At the HISS level, Ru on Ti's site in rutile TiO2 (P42/mnm) (net spin 3 μB at charge +1 and 2 μB at charge 0, in a metastable form at charge +1) (remark: depends on the cell's size; such values missed their lab check) shows a lattice relaxation energy in charge state +1, starting from the relaxed structure of charge state 0 of 0.90 eV, a S (q = +1, from the q = 0 geometry) of 13, an effective phonon energy at charge +1, +1/0 configuration coordinate of 62 meV, a lattice relaxation energy in charge state 0, starting from the relaxed structure of charge state +1 of 0.92 eV, a S (q = 0, from the q = +1 geometry) of 14 and an effective phonon energy at charge 0, +1/0 configuration coordinate of 61 meV.
According to r²SCAN, the 14 non-hydroxyl O atoms (those within 4 Å of the defect) at interstitial H (charge +1; as a hydroxyl; nearest metals Ga at 2.3 Å, Ga at 2.6 Å, Ga at 2.7 Å, Ga at 3.1 Å and Ga at 3.3 Å) in amorphous oxide of Ga and Zn in the atomic ratio 2:1 (remark: not checked against measurements; a learned potential made the glass; includes a lasting rearrangement of the glass; without the cell's charged background, about 0.2 eV higher per unit of positive charge) has an average O 1s XPS binding-energy shift (initial-state approximation, referenced to the same atoms without the defect) of 0.22 eV.
According to rev-vdW-DF2//r2SCAN+rVV10, the reaction 1/2 O2(g) → O(surface) on initially bare Pd(111), after adsorbing 22.9 O per nm² (0.79 nm² cell) (remark: r2SCAN+rVV10 missed its lab check; a rebuilt layer, which a real surface needn't reach; its electronic state is in doubt; r2SCAN+rVV10's magnetism here may be an artefact) has an average reaction energy from zero to this coverage of -0.79 eV and a mean ΔE_rxn from 15.3 nm⁻² up to this coverage of -0.70 eV.
According to r2SCAN+rVV10, NiSi(010) (Pnma, b < a and b < c) with 3.5 O atoms per nm² adsorbed on the clean surface (simulation cell with a 1.13 nm² cross-section parallel to the surface) (remark: a rebuilt layer, which a real surface needn't reach; the starting surface has a lower form) has a WF of 5.17 eV and a ΔΦ relative to the unmodified surface of 0.39 eV.
According to HSE06//r2SCAN+rVV10, the (0001) surface of hexagonal La₂O₃, initially bare, after adsorbing 1.7 HF per square nanometre (simulation cell with a 1.20 nm² cross-section parallel to the surface) (remark: a rebuilt layer, which a real surface needn't reach) has a valence-band maximum (VBM) of the upper half-slab on the absolute vacuum scale of -6.25 eV and an E_LUMO − E_vac for the upper half of the slab of -1.04 eV.
According to HISS, interstitial hydrogen near the interface between HfSiO₄ and Si(001) (6.8 Å into the amorphous HfSiO4 from interface 1, the upper (001) face of Si against HfSiO4, bonded to 1 O at charge +1, bonded to 1 Hf at charge -1) (remark: one site in one model; shallow levels aren't counted) has a stable defect charge at E_F − E_V = 0, with E_V that of Si of 1 e and a stable charge state with the Fermi level at the conduction band minimum of Si of -1 e.
At the r2SCAN ΔSCF on r2SCAN+rVV10 geometries level, a Si atom (in C2H7Si; bonded to H and 2 C, and to N of the surface) of reacted SiHMe3 (split into C2H7Si (on N and Si) and CH3 (on Si)) on β-Si₃N₄ (0001) surface without adsorbates (adsorption density 0.67 nm⁻²) (remark: not checked against measurements; the surface is metastable, as it has a lower form; other products may be lower) shows a core-level Si 2p3/2 binding-energy shift (relative to Si bonded to H and 3 C in gaseous SiHMe3) of 1.31 eV, an initial-state part of the Si 2p3/2 shift (relative to Si bonded to H and 3 C in gaseous SiHMe3) of 2.79 eV and a final-state (screening) part of the Si 2p3/2 shift (relative to Si bonded to H and 3 C in gaseous SiHMe3) of -1.48 eV.
According to r²SCAN, the Co-S pair (Co on Cu's site and S on Cu's site) in Cu (Fm-3m) (108-site supercell, 3.59 Å apart, on lattice sites 3.57 Å apart, sharing 4 host neighbours) (remark: this method missed its lab check on indium's pairs in Cu and Ag; a lower filling of the d orbitals may be missing) has an E_bind (> 0 attractive, < 0 repulsive) of -0.062 eV.
According to HSE, Hg replacing Si in α-quartz SiO₂ (charge -1, spin 1/2, about C2 symmetry, nucleus: Si with 4 O at 1.59 to 1.63 Å, 3.21 Å from the atom with the most spin, mean of 2 alike) has a net unpaired spin inside the atomic Voronoi polyhedron of 0.001 electrons, a l = 0 projected spin population in the atom's PAW sphere of -0.001 electrons, a l = 1 component of the spin population in the atom's PAW sphere of -0.001 electrons and a d-orbital spin population in the atom's PAW sphere of 0.002 electrons.
According to dielectric-dependent range-separated hybrid r2SCAN, Hf on Mo's site beside an adatom of H in free-standing monolayer 2H-MoSe2 (remark: depends on the cell's size; the same atoms are lower as another defect; a charge is only barely stable; such values missed their lab check) has a (1+/0) CTL above the VBM of 0.12 eV, a (1+/0) CTL below the CBM of 2.31 eV and a (+1/0) charge transition level relative to the vacuum level of -5.86 eV.
At the r²SCAN level, a P interstitial in CoSi (P2₁3) (preferred site: substitutional P_Si with a Si_Co antisite and an off-lattice Co, nearest neighbours of P: 6 Co, 2 Si) shows a nearest P–Co separation of 1.96 Å, a nearest P–Si separation of 2.41 Å and an off-center displacement of P from the vacancy at the nearest ideal Si site of 0.54 Å.
At the HSE06 on r2SCAN geometries level, an O atom (bonded to 3 Zn; to 1 In and 3 Zn without the defect; 2.00 Å from the defect) at interstitial H (charge -1; as a hydroxyl; nearest metals Zn at 2.4 Å, Zn at 2.5 Å, In at 2.7 Å, In at 3.0 Å and Zn at 3.1 Å) in amorphous oxide with a metal composition of In:Ga:Zn = 5:1:3 (remark: such values missed their lab check; a learned potential made the glass; it may ionize in a larger cell; metals trap two of the electrons, and in HSE06 such forms are almost never as stable as charge +1) shows a ¹⁷O quadrupolar coupling constant C_Q of 4.07 MHz.